Simulation summary

the gas-phase reaction Ir(hfac)(chd) → Ir(hfac) + chd (chd: 1,3-cyclohexadiene, hfac: hexafluoroacetylacetonato) was studied in a collision-limit estimate on ωB97M(2)//PBE0-D3(BJ) (remark: not checked against measurements), where its log10 of the upper-bound first-order rate constant (s⁻¹) in the high-pressure limit at 200 °C equals -28.6, its log10 of the upper-bound first-order rate constant (s⁻¹) in the high-pressure limit at 300 °C equals -20.0 and its log10 of the upper-bound first-order rate constant (s⁻¹) in the high-pressure limit at 400 °C equals -14.1.

the gas-phase reaction HfCl2(NMe2)2 → HfCl2(NMe2) + NMe2 was studied in a collision-limit estimate on ωB97M-V//PBE0-D3(BJ) (remark: not checked against measurements), where its log10 of the upper-bound first-order rate constant (s⁻¹) in the high-pressure limit at 200 °C equals -24.3, its log10 of the upper-bound first-order rate constant (s⁻¹) in the high-pressure limit at 300 °C equals -16.7 and its log10 of the upper-bound first-order rate constant (s⁻¹) in the high-pressure limit at 400 °C equals -11.4.

the gas-phase reaction B(CF3)Cl2 → B(CF3)Cl + Cl was studied in a collision-limit estimate on ωB97M-V//PBE0-D3(BJ) (remark: not checked against measurements), where its log10 of the upper-bound first-order rate constant (s⁻¹) in the high-pressure limit at 200 °C equals -39.9, its log10 of the upper-bound first-order rate constant (s⁻¹) in the high-pressure limit at 300 °C equals -29.9 and its log10 of the upper-bound first-order rate constant (s⁻¹) in the high-pressure limit at 400 °C equals -22.9.

the gas-phase reaction Hf(NMe2)(OH)3 → Hf(OH)3 + NMe2 was studied in a collision-limit estimate on ωB97M-V//PBE0-D3(BJ) (remark: not checked against measurements), where its log10 of the upper-bound first-order rate constant (s⁻¹) in the high-pressure limit at 200 °C equals -22.8, its log10 of the upper-bound first-order rate constant (s⁻¹) in the high-pressure limit at 300 °C equals -15.6 and its log10 of the upper-bound first-order rate constant (s⁻¹) in the high-pressure limit at 400 °C equals -10.5.

Within a collision-limit estimate on r2SCAN-D4//PBE0-D3(BJ), the gas-phase reaction GeH3I → GeH2I + H (remark: not checked against measurements) is found to have a log10 of the upper-bound first-order rate constant (s⁻¹) in the high-pressure limit at 200 °C of -18.8, a log10 of the upper-bound first-order rate constant (s⁻¹) in the high-pressure limit at 300 °C of -12.5 and a log10 of the upper-bound first-order rate constant (s⁻¹) in the high-pressure limit at 400 °C of -8.0.

the gas-phase reaction GeCpMe3 → GeMe3 + Cp was studied in a collision-limit estimate on r2SCAN-D4//PBE0-D3(BJ) (remark: not checked against measurements), where its log10 of the upper-bound first-order rate constant (s⁻¹) in the high-pressure limit at 200 °C equals -8.2, its log10 of the upper-bound first-order rate constant (s⁻¹) in the high-pressure limit at 300 °C equals -3.3 and its log10 of the upper-bound first-order rate constant (s⁻¹) in the high-pressure limit at 400 °C equals 0.1.

the gas-phase reaction Bi(iPr)Cl2 → BiCl2 + iPr was studied in a collision-limit estimate on PBE0-D3(BJ) (remark: not checked against measurements), where its log10 of the upper-bound first-order rate constant (s⁻¹) in the high-pressure limit at 200 °C equals -0.7, its log10 of the upper-bound first-order rate constant (s⁻¹) in the high-pressure limit at 300 °C equals 2.8 and its log10 of the upper-bound first-order rate constant (s⁻¹) in the high-pressure limit at 400 °C equals 5.3.

the gas-phase reaction HfCp(OEt)3 → HfCp(OEt)2 + OEt was studied in a collision-limit estimate on ωB97M-V//PBE0-D3(BJ) (remark: not checked against measurements), where its log10 of the upper-bound first-order rate constant (s⁻¹) in the high-pressure limit at 200 °C equals -31.2, its log10 of the upper-bound first-order rate constant (s⁻¹) in the high-pressure limit at 300 °C equals -22.1 and its log10 of the upper-bound first-order rate constant (s⁻¹) in the high-pressure limit at 400 °C equals -15.8.

Within a collision-limit estimate on PBE0-D3(BJ), the gas-phase reaction HfCl4(NHMe2) → HfCl4 + HNMe2 (remark: not checked against measurements) is found to have a log10 of the upper-bound first-order rate constant (s⁻¹) in the high-pressure limit at 200 °C of 6.8, a log10 of the upper-bound first-order rate constant (s⁻¹) in the high-pressure limit at 300 °C of 8.8 and a log10 of the upper-bound first-order rate constant (s⁻¹) in the high-pressure limit at 400 °C of 10.2.

Within a collision-limit estimate on r2SCAN-D4//PBE0-D3(BJ), the gas-phase reaction GeMe3(OMe) → GeMe3 + OMe (remark: not checked against measurements) is found to have a log10 of the upper-bound first-order rate constant (s⁻¹) in the high-pressure limit at 200 °C of -21.6, a log10 of the upper-bound first-order rate constant (s⁻¹) in the high-pressure limit at 300 °C of -14.5 and a log10 of the upper-bound first-order rate constant (s⁻¹) in the high-pressure limit at 400 °C of -9.6.

the gas-phase reaction WCl5I → WCl5 + I was studied in a collision-limit estimate on ωB97M-V//PBE0-D3(BJ) (remark: not checked against measurements; unsure, as CCSD(T) disagrees; spin-orbit coupling is treated only roughly; at the collision or kT/h limit), where its log10 of the upper-bound first-order rate constant (s⁻¹) in the high-pressure limit at 200 °C equals 13.0, its log10 of the upper-bound first-order rate constant (s⁻¹) in the high-pressure limit at 300 °C equals 13.1 and its log10 of the upper-bound first-order rate constant (s⁻¹) in the high-pressure limit at 400 °C equals 13.1.

the gas-phase reaction Mo(CO)5(PF3) → Mo(CO)4(PF3) + CO was studied in a collision-limit estimate on PBE0-D3(BJ) (remark: not checked against measurements), where its log10 of the upper-bound first-order rate constant (s⁻¹) in the high-pressure limit at 200 °C equals -1.8, its log10 of the upper-bound first-order rate constant (s⁻¹) in the high-pressure limit at 300 °C equals 1.5 and its log10 of the upper-bound first-order rate constant (s⁻¹) in the high-pressure limit at 400 °C equals 3.9.

the gas-phase reaction Cr(CO)5(PMe3) → Cr(CO)5 + PMe3 was studied in a collision-limit estimate on ωB97M-V//PBE0-D3(BJ) (remark: not checked against measurements), where its log10 of the upper-bound first-order rate constant (s⁻¹) in the high-pressure limit at 200 °C equals -3.0, its log10 of the upper-bound first-order rate constant (s⁻¹) in the high-pressure limit at 300 °C equals 0.7 and its log10 of the upper-bound first-order rate constant (s⁻¹) in the high-pressure limit at 400 °C equals 3.3.

the gas-phase reaction SnMe3(CH2SiMe3) → SnMe3 + CH2SiMe3 was studied in a collision-limit estimate on PBE0-D3(BJ) (remark: not checked against measurements), where its log10 of the upper-bound first-order rate constant (s⁻¹) in the high-pressure limit at 200 °C equals -11.6, its log10 of the upper-bound first-order rate constant (s⁻¹) in the high-pressure limit at 300 °C equals -6.0 and its log10 of the upper-bound first-order rate constant (s⁻¹) in the high-pressure limit at 400 °C equals -2.2.

Within a collision-limit estimate on r2SCAN-D4//PBE0-D3(BJ), the gas-phase reaction SnCl3(NCO) → SnCl3 + NCO (remark: not checked against measurements) is found to have a log10 of the upper-bound first-order rate constant (s⁻¹) in the high-pressure limit at 200 °C of -17.3, a log10 of the upper-bound first-order rate constant (s⁻¹) in the high-pressure limit at 300 °C of -11.1 and a log10 of the upper-bound first-order rate constant (s⁻¹) in the high-pressure limit at 400 °C of -6.8.

the gas-phase reaction Si(CH2SiMe3)Cl3 → SiCl3 + CH2SiMe3 was studied in a collision-limit estimate on PBE0-D3(BJ) (remark: not checked against measurements), where its log10 of the upper-bound first-order rate constant (s⁻¹) in the high-pressure limit at 200 °C equals -21.8, its log10 of the upper-bound first-order rate constant (s⁻¹) in the high-pressure limit at 300 °C equals -14.4 and its log10 of the upper-bound first-order rate constant (s⁻¹) in the high-pressure limit at 400 °C equals -9.2.